First-principles data

r2SCAN+U+rVV10 run on KCuInCl₆ (space group #5) finished: enthalpy of formation = -1.4 eV atom⁻¹